CrW2 (C2/m) by DFT-HSE06 => B0 310 GPa
AlO3Sn (P-31m) by PET-MAD-S 1.6 (machine-learned potential) => B0 113 GPa
As3Ga6N2Sb (P1) by DFT-PBEsol => B0 83 GPa
As2Mg6NP (Fm-3m) by GAM => B0 62 GPa
Zr4PdPt3Ge4 (P-43m) by PET-MAD-S 1.6 (machine-learned potential) => B0 142 GPa
NiSi2Y2Zn (Pmm2) by DFT-HSE06 => B0 97 GPa
BaMgPdCd (R3m) by HSEsol => B0 36 GPa
Al4CuPtRu2 (C222) by MACE-MPA-0 (machine-learned potential) => B0 168 GPa
AsPd4Sb3Sr4 (Imm2) by DFT-PBEsol => B0 62 GPa
S5Sr4Zn (I4/mmm) by SevenNet-l3i5+D3(BJ) (machine-learned potential) => B0 54 GPa
Y6AgAu3In2 (I4mm) by SevenNet-0 (machine-learned potential) => B0 67 GPa
GeNaP (P63mc) by DFT-PBEsol => B0 43 GPa